Simulation summary

formula & space group & functional & density of states within about 0.2 eV of the Fermi level [states/eV per atom] \\
\hline
CCOC (Ca$_2$CuO$_2$Cl$_2$) & I4/mmm, tetragonal & GGA-PBE & 0.124 \\